crystal; space group; system; method; result
Na2CuBi; Cmcm; -; GGA-PBEsol; lowest Γ-point phonon frequency excluding acoustic modes (imaginary reported as negative) 55.74 1/cm
cubic Ti₆IrBi; Pm3̄; +1.5% biaxial strain parallel to (001), zero out-of-plane strain; GGA-PBEsol; lowest Γ-point phonon frequency excluding acoustic modes (imaginary reported as negative) 90.09 1/cm
orthorhombic Bi₂SiO₅; Cmc2₁; sheared by +3.6% between the [001] and [010] axes; r²SCAN; "lowest Γ-point phonon frequency excluding acoustic modes (imaginary reported as negative) 58.19 1/cm; average ε∞ 4.545; mean long-wavelength refractive index 2.132"
tetragonal ordered Mg₀.₅Zn₀.₅O; I4₁/amd; -; GGA-PBEsol; lowest Γ-point phonon frequency excluding acoustic modes (imaginary reported as negative) 157.1 1/cm
tetragonal Al₃BN₂P₂; P4̄m2; +2.4% biaxial strain parallel to (001), zero out-of-plane strain; HSE; lowest Γ-point phonon frequency excluding acoustic modes (imaginary reported as negative) 186.2 1/cm
orthorhombic Lu₃GaInN₅; Imm2; -; GGA-PBEsol; lowest Γ-point phonon frequency excluding acoustic modes (imaginary reported as negative) -167.1 1/cm
tetragonal LuAg₂GaS₄; I4̄; -; MACE-MPA-0 (machine-learned potential); lowest Γ-point phonon frequency excluding acoustic modes (imaginary reported as negative) 37.36 1/cm
Ti2TaMoNb2C6; C2; -1.5% biaxial strain in the (001) plane, other dimensions held; PET-MAD-S 1.6 (machine-learned potential); lowest Γ-point phonon frequency excluding acoustic modes (imaginary reported as negative) 98.50 1/cm